formula & symmetry & theory & remark & result \\
\hline
Nd2O2Te (103) grown on BaSnO3 (110) & - & r2SCAN+rVV10 & - & work of separation 1.59 J/m²; shortest distance across 2.11 Å; interface dipole -0.442 eV \\
MgO (100) grown on LiNbO2 (0001) & - & r2SCAN+rVV10 & - & work of separation 0.847 J/m²; shortest distance across 1.83 Å; interface dipole 0.570 eV \\
Ba2CaWO6 (112) on ZnTe (110) & - & r2SCAN+rVV10 with HSE06 band edges & - & valence offset (film less substrate) -2.57 eV; conduction offset (film less substrate) -0.357 eV \\
Pm-3m ScAl3(110) on F-43m BN(110) & - & r2SCAN+rVV10 & this method failed a lab check: work of separation & work of separation 1.34 J/m² \\
RuAl (110) grown on CuInO2 (01-12) & - & r2SCAN+rVV10 & - & shortest distance across 1.84 Å; interface dipole 0.639 eV \\
(Gd,Nb)Ox-inserted amorphous SiO2/HfO2 (inserted cations: 50% Gd, 50% Nb) & - & r2SCAN & a learned potential made the glass & threshold shift -0.213 V; added thickness 3.03 Å; energy per cation from its crystalline oxide -0.176 eV \\
Li2Se (110) on BaSnO3 (100), lattice match 2 & - & r2SCAN+rVV10 with HSE06 band edges & - & valence offset (film less substrate) 1.85 eV; conduction offset (film less substrate) 2.95 eV \\
phi-In2Ag & - & r2SCAN & - & density 8.33 g/cm³; energy above competing phases 19 meV/atom; cohesive energy 2.60 eV/atom; states at Fermi level 0.38 per eV per atom \\
CuTe (001) grown on Ca4P2O (001) & - & r2SCAN+rVV10 & - & shortest distance across 3.30 Å; interface dipole 1.15 eV \\
MgO (100) on Cs2O (10-14), lattice match 3 & - & r2SCAN+rVV10 with HSE06 band edges & - & valence offset (film less substrate) -1.10 eV; conduction offset (film less substrate) 3.32 eV \\
NiS (02-21) grown on LiZnP (110) & - & r2SCAN+rVV10 & - & shortest distance across 2.27 Å; interface dipole 1.60 eV \\
Rb2Se2O7 (100) & C2/c & r2SCAN & - & surface energy 0.1 J/m² \\